First-principles data

formula	space group	case	functional	remark	result
tetragonal CdIn<sub>2</sub>GeAs<sub>4</sub>	I-42m, #121	-	r²SCAN+rVV10	-	energy of formation -0.2 eV per atom
orthorhombic Ca<sub>5</sub>Sn<sub>2</sub>As<sub>6</sub>	Pbam, #55	(100) facet, top layer half a plane of Ca, then As	r²SCAN+rVV10	-	outer atoms move out from slab middle (Ca) -0.42 Å
monoclinic AgBSe<sub>2</sub>	P2<sub>1</sub>, #4	-	r²SCAN+rVV10	-	energy of formation -0.1 eV per atom
Li4P2S6	P-3m1	P vacancy, site 2d at 1/3 2/3 0.82, in the growth that favours it most	r²SCAN with HSE06 band edges	further charges may be stable	formation energy with Fermi level in mid gap 1.65 eV